First-principles data

| formula | space group | case | functional | remark | result |
|---|---|---|---|---|---|
| In6AsSb5 | P-1, no. 2 | - | r²SCAN+SOC | - | electronic DOS in a window of about ±0.4 eV centered on the Fermi energy 0.510 states/eV per atom |
| CsRbLi2Br4 | Amm2, no. 38 | - | hybrid DFT (HSE06) | - | calculated largest gap near EF 5.550 eV; calculated E_LUMO − E_HOMO 5.550 eV |
| Pd3AuCu4Sn4 | I4mm, no. 107 | - | DFT (LDA) | doubtful | electronic DOS in a window of about ±0.4 eV centered on the Fermi energy 0.415 states/eV per atom |
| CeSbTe(001) | P4/nmm, no. 129 | 9.0 Å thick film | DFT (LDA) | - | magnetic moment 0.20 μB/atom |
| GaS | R-3m, no. 166 | Bi at the S position (BiS), substituted fraction x = 1/26 | MS-PBEl | doubtful: it includes the strain energy of another functional's geometry | energy of substitution 2.74 eV |
| SrLa4Ag5(110) | P4/mmm, no. 123 | 8.0 Å thick film | AM05 | - | electronic DOS in a window of about ±0.2 eV centered on the Fermi energy 1.148 states/eV per atom |
| HfPo | Fm-3m | (001) surface, 5.9 Å film | r²SCAN+SOC | doubtful: it includes the strain energy of another functional's geometry | surface formation energy -0.65 J/m² |
| ZrTiPt2Si2 | Pmc21 | Cu substituting for Pt (next to 2 Pt, 4 Si, 4 Ti and 2 Zr), 1 in 8 | OFR2 | - | electronic DOS in a window of about ±0.4 eV centered on the Fermi energy 0.428 states/eV per atom |
| BaCd2(110) | Imma, no. 74 | 11.0 Å thick film | HSE12 | - | electronic DOS in a window of about ±0.2 eV centered on the Fermi energy 0.615 states/eV per atom |
| V4MnAl(110) | P4/mmm, no. 123 | 4.2 Å thick film | hybrid DFT (HSE06) | - | electronic DOS in a window of about ±0.2 eV centered on the Fermi energy 0.924 states/eV per atom |
| SrAgAl2Si | Imm2, no. 44 | - | DFT (r2SCAN) | - | cell parameter a 4.233 Å; length of lattice vector b 4.439 Å; c 11.07 Å; density ρ 4.430 g cm⁻³; mean nearest-neighbor separation 2.706 Å; smallest interatomic separation 2.512 Å |
| Zr4O4Te3S | Cm, no. 8 | - | r²SCAN+D3(BJ) | - | density ρ 6.198 g cm⁻³; mean nearest-neighbor separation 2.357 Å; cell parameter a 20.96 Å; length of lattice vector b 3.609 Å; c 6.258 Å; cell angle beta (conventional cell) 107.2 deg |
| NbRh8 | I4/mmm, no. 139 | - | DFT-PBEsol | - | atomic volume 13.9 Å3/atom |
| MgSc2Si2 | P4/mbm, no. 127 | - | PET-OMat-S (machine-learned potential) | - | bulk modulus 87 GPa |
| MoCrC2 | P-3m1 | neutral Cr vacancy (site 2 of 2), 32-atom cell, from the pure elements | DFT (r2SCAN) | - | defect formation energy 4.25 eV |
| RaTe | Fm-3m, no. 225 | - | hybrid DFT (HSE06) | - | cell parameter a 7.240 Å; density ρ 6.190 g cm⁻³; mean nearest-neighbor separation 3.620 Å; average bond length from Ra to its 6 closest atoms 3.620 Å |
| TaNb5Ru6(001) | Immm, no. 71 | 12.6 Å thick film | BEEF-vdW | - | calculated bandgap energy 0.00 eV |
| Sb2Se2Te | R-3m | Ta substituting for Sb, 1 in 14 | rVV10 | doubtful | energy of substitution -0.01 eV |
| Zr3Ni8Al | Cm, no. 8 | Nb at the Zr position (NbZr) (next to 1 Al, 12 Ni and 3 Zr), substituted fraction x = 1/9 | optPBE-vdW | doubtful: it includes the strain energy of another functional's geometry | energy of substitution 1.01 eV |
| CaAuIn | Pnma | (100) surface, 10.9 Å film | hybrid DFT (HSE06) | - | electronic DOS in a window of about ±0.2 eV centered on the Fermi energy 0.443 states/eV per atom |
| BaCuSi | P-6m2, no. 187 | - | r²SCAN+SOC | - | atomic volume 25.1 Å3/atom |
| Cs2PbSn2Te4(010) | C2/m, no. 12 | 6.6 Å thick film | HSE03 | - | calculated lowest direct band-gap energy E_dir 1.395 eV |
| α-Al2O3 | R-3c | Cu substituting for Al, 1 in 16 | DFT (r2SCAN) | - | total spin moment per cell 2 μ_B; largest on-site spin moment 0.971 μ_B |
| Co5Ni2 | - | thin (001)-oriented layer, around 11 Å thick, {210} surface in the parent cubic setting | DFT (r2SCAN) | - | electronic DOS in a window of about ±0.2 eV centered on the Fermi energy 0.818 states/eV per atom; spin polarization P close to the Fermi level -64.21 %; largest on-site spin moment 2.169 μ_B |